{"compound": "bare Ru(0001) surface", "system": "reaction Hf(NMe2)4 → Hf(NMe2)3* + NMe2* (Hf(NMe2)4 = tetrakis(dimethylamido)hafnium) at a full inhibitor layer of ethanethiol (bound by EtSH → C2H5S* + ½ H2; 6.3 per nm²), supercell area 1.57 nm², p_gas = 10 Pa", "method": "transition-state theory on rev-vdW-DF2//r2SCAN+rVV10", "remark": "not checked against measurements; a structure isn't fully relaxed; from a constrained structure, not a true saddle; with estimated vibrations", "log10 of the rate constant from the adsorbed state in s⁻¹ at 250 °C": -36.9}
{"compound": "methylated a-SiO2 representing SiOCH, with surface densities of 2.8 nm⁻² for Si-CH3 and 1.4 nm⁻² for OH", "system": "Si2Cl6 adsorbed, 1.45 nm² supercell", "method": "HSE06-D3(BJ)//r2SCAN+rVV10", "remark": "not checked against measurements; one patch of a glass that a learned potential made; the slab may have a lower form", "E_ads of the molecule (negative = bound) [eV]": -0.71}
{"compound": "HF on clean 4H-SiC(11-20)", "system": "coverage 0.93 per nm², reacted: split into F (on Si) and H (on C), 1 F-H bond opened", "method": "HSE06-D3//r2SCAN+rVV10", "remark": "the same calculation in r2SCAN+rVV10 missed its lab check", "reactive adsorption energy E_ads vs. gas-phase adsorbate (more negative = stronger binding) [eV]": -3.80}
{"compound": "low-density a-InGaZnO4 (ρ = 4.75 g/cm³)", "system": "O atom (bonded to 1 In and 2 Ga; 2.82 Å from the defect) at an O vacancy holding one H (charge -1; as H on metal; the missing O was bonded to 1 In, 2 Ga and 1 Zn; nearest metals Ga at 1.9 Å, Ga at 2.2 Å, In at 2.3 Å, Ga at 2.9 Å and Zn at 3.0 Å)", "method": "r2SCAN meta-GGA", "remark": "such values missed their lab check; a learned potential made the glass; metals trap two of the electrons, and in HSE06 such forms are almost never as stable as charge +1", "nuclear quadrupole coupling constant C_Q of ¹⁷O [MHz]": 5.58, "ηQ": 0.29}
{"compound": "alpha-Al2O3", "system": "La incorporated on the Al sublattice, charge +2, spin 1, about C1 symmetry, nucleus: Al with 6 O at 1.84 to 1.98 Å, 1.88 Å from the atom with the most spin", "method": "HSE06 hybrid DFT", "remark": "the isotropic part lacks core polarization", "isotropic hyperfine parameter a for ²⁷Al [MHz]": -6.55, "b(²⁷Al) = (A∥ − A_iso)/2 [MHz]": 0.38}
{"compound": "amorphous Al2O3 on monolayer WSe2", "system": "Al atom (bonded to 5 O at 1.84 to 2.03 Å; 5.8 Å into the amorphous Al2O3 from the interface) in a stack", "method": "HSE06 on HSE06+D3(BJ) geometries", "remark": "one small model of the interface", "net charge on Al from ground-state IAO population analysis [e]": 1.32}
{"compound": "bare TiN(100)", "system": "reaction SiH3(nBu) → SiH2(nBu)* + H* (SiH3(nBu) = butylsilane), 1.16 nm² cell, gas at 10 Pa", "method": "transition-state theory on optB88-vdW//r2SCAN+rVV10", "remark": "r2SCAN+rVV10 missed its lab check on sticking probabilities; assumes that the H is carried off", "log10 of the net rate per site in s⁻¹ at 150 °C, ignoring competing reactions": 0.4, "log10 of the net rate per site in s⁻¹ at 250 °C, ignoring competing reactions": 0.1, "log10 of the net rate per site in s⁻¹ at 350 °C, ignoring competing reactions": 0.0, "log10 of the net rate per site in s⁻¹ at 450 °C, ignoring competing reactions": -0.1}
{"compound": "AlN", "space_group": "P63mc", "system": "Ga on Al's site at the threading screw (c-type) dislocation, Burgers vector [0001], line along [0001], lowest core structure found, one defect per 10.0 Å of line", "method": "r2SCAN meta-GGA", "Ga nearest-neighbour distance at the dislocation core (q = 0) [angstrom]": 1.96, "q_Löwdin(Ga) at the dislocation core, defect charge q = 0 [e]": 0.87, "distance r from the core center, most stable site, charge state 0 [angstrom]": 2.2, "excess Voronoi cell volume in the defect-free core at its preferred segregation site (charge state 0) [%]": 18.8}